Simulation summary

HSE06 gives Mn on Al's site in Al2SbAs (space group P-4m2) (remark: further charges may be stable) a full width at half maximum of the emission band at 300 K for electron capture at charge 0 of 0.24 eV.